With DFT-r2SCAN, we obtain for a Ga atom (bonded to 4 O at 1.81 to 1.85 Å) in a-In–Ga–Zn–O with cation ratio In:Ga:Zn = 1:4:1 (defect-free, quenched sample 2) (remark: such values missed their lab check; a learned potential made the glass) a quadrupole coupling C_Q of ⁷¹Ga of 14.8 MHz and a field-gradient asymmetry η of 0.40.
Calculations on Sc-doped wurtzite GaN with Sc on 33.3% of cation sites ((0001) film at +3% biaxial strain, one quasi-random Ga32Sc16N48 cell, single domain) with r2SCAN+rVV10 (remark: this method missed its lab check) yield a piezoelectric constant d33,f of a clamped film (along its normal) of 16.32 pm/V.
Calculations on Al–Cl bond scission on Al-terminated Al<sub>3</sub>Ti(110) (*Al(N(CH<sub>3</sub>)<sub>2</sub>)Cl<sub>2</sub> → *Al(N(CH<sub>3</sub>)<sub>2</sub>)Cl + *Cl) with harmonic transition-state theory on RPBE//rev-vdW-DF2 yield a log10 of the forward rate constant in s⁻¹ (200 °C) of 10.6, a log10 of the forward rate constant in s⁻¹ (300 °C) of 11.0, a log10 of the forward rate constant in s⁻¹ (400 °C) of 11.3, a log10 of the backward rate constant in s⁻¹ (300 °C, per site at unit coverages) of 11.2 and a log10 of the reaction probability per collision from the gas (300 °C) of 0.0.
Calculations on Co substituting for Sc at the Σ5 (210)[001] symmetric tilt grain boundary in L1_2-Al<sub>3</sub>Sc (one solute atom per 1.12 nm²) with DFT-PBEsol (remark: not checked against measurements; the solute relaxes over 1 Å off that site) yield a segregation energy from a substitutional site in bulk Al3Sc (negative if bound) (most stable site) of -1.03 eV.
With r2SCAN+rVV10, we obtain for single V atom on freestanding 1H-WSe<sub>2</sub> monolayer with one Se vacancy in the top Se layer (remark: this method missed its lab check) a binding energy (at its deepest site, against the free atom, positive if bound) of 3.91 eV, an energy relative to the free atom (at the transition state for passing through) of -0.94 eV, an energy relative to bulk V (at its deepest site) of 1.00 eV, an energy relative to bulk V (at the transition state for passing through) of 3.97 eV, an energy relative to an adatom on the pristine sheet (at its deepest site) of -2.36 eV and an energy relative to an adatom on the pristine sheet (at the transition state for passing through) of 0.61 eV.
Calculations on an O atom (neighbours In at 2.09 Å (which has 5 O), In at 2.11 Å (6 O), In at 2.20 Å (6 O); 2.98 Å from the defect) at an O vacancy holding one H (charge -1; as H on metal; the missing O was bonded to 3 In and 1 Ga; nearest metals In at 2.1 Å, Ga at 2.2 Å, In at 2.5 Å, In at 2.7 Å and In at 3.7 Å) in amorphous In-Ga-O with In:Ga = 3:1 with LAK ΔSCF on r2SCAN geometries (remark: not checked against measurements; a learned potential made the glass; it may ionize in a larger cell; metals trap two of the electrons, and in HSE06 such forms are almost never as stable as charge +1; without the cell's charged background, about 0.2 eV higher per unit of positive charge) yield a core-level O 1s binding-energy shift (relative to its element's mean in the defect-free film) of -0.90 eV.
With rev-vdW-DF2//r2SCAN+rVV10, we obtain for the reaction Ru(EtCp)(NC4H4) → C11H12NRu* + H* (by C-H scission; Ru(EtCp)(NC4H4) = (ethylcyclopentadienyl)(pyrrolyl)ruthenium) at a full inhibitor layer of butanethiol (bound by BuSH → C4H9S* + ½ H2; 5.7 per nm²) on bare Ru(0001) (1.57 nm² cell) (remark: not checked against measurements; from a constrained structure, not a true saddle; the inhibitors move aside, over an unknown barrier) a transition-state energy (relative to the separated reactants) of 5.32 eV, an activation barrier (from the adsorbed state) of 5.76 eV and a shift of the transition-state energy by the inhibitor (inhibited less uninhibited surface, each at its best site) of 8.39 eV.
With DFT (LDA), we obtain for Gd/Nb co-substituted Pca2₁ HfO<sub>2</sub> (Gd on 3.12% of cation sites, Nb on 3.12% of cation sites) (stress-free, one quasi-random Hf30GdNbO64 cell, single domain, axis 1 the long one and 3 along the polarization as counted from fluorite) (remark: not checked against measurements) an elastic constant C44 of 94 GPa, an elastic constant C55 of 99 GPa and an elastic constant C66 of 141 GPa.
With ωB97M-V//ωB97X-D3(BJ), we obtain for the gas-phase dissociation FeCp(NH2)⁺ → Fe(NH2)⁺ + Cp (remark: not checked against measurements; a structure keeps a stray imaginary mode) a dissociation energy at 0 K of 3.27 eV.
With ωB97M-V/C-PCM//B3LYP-D4, we obtain for the aqueous cleavage of the Si-N bond of Si(NH2)2(OH)-NH2 (a cluster model of silicon nitride) by acid hydrolysis with H3O⁺ (3 further explicit waters, etchant at 1 mol/L, associative path) (remark: this method missed its lab check; the change with temperature is unreliable; ωB97M-V's Si-N barriers are far below those from measured etch rates) a log10 of the Eyring rate per bond in s⁻¹ (80 °C, 1 mol/L of etchant) of 8.7 and a log10 of the Eyring rate per bond in s⁻¹ (160 °C, 1 mol/L of etchant) of 9.0.
Calculations on the reaction Ru(tmm)(CO)3 → Ru(tmm)(CO)3* (between the inhibitors; Ru(tmm)(CO)3 = tricarbonyl(trimethylenemethane)ruthenium) at a full inhibitor layer of (dimethylamino)trimethylsilane (bound by SiMe3(NMe2) → SiC5H14N* + ½ H2; 2.0 per nm²) on clean Mo(110) surface (1.54 nm² cell, gas at 10 Pa) with transition-state theory on rev-vdW-DF2//r2SCAN+rVV10 (remark: not checked against measurements; from a constrained structure, not a true saddle; its electronic state is in doubt; the inhibitors move aside, over an unknown barrier; the top may be a constrained point on the way into the layer; with estimated vibrations) yield a log10 of the net rate per site in s⁻¹, ignoring competing reactions (150 °C) of -6.9, a log10 of the net rate per site in s⁻¹, ignoring competing reactions (250 °C) of -6.0 and a log10 of the net rate per site in s⁻¹, ignoring competing reactions (350 °C) of -5.4.
With HSE06 on r2SCAN geometries, we obtain for an O atom (bonded to 1 In, 1 Ga and 1 Zn; 1.50 Å from the defect) at interstitial H (charge -1; as a hydroxyl; nearest metals Zn at 2.5 Å, Ga at 2.5 Å, Zn at 2.5 Å, In at 2.6 Å and In at 2.8 Å) in amorphous In-Ga-Zn oxide (In:Ga:Zn = 3:1:1) (remark: such values missed their lab check; a learned potential made the glass; it may ionize in a larger cell; metals trap two of the electrons, and in HSE06 such forms are almost never as stable as charge +1; includes a lasting rearrangement of the glass) a quadrupole coupling C_Q of ¹⁷O of 4.25 MHz.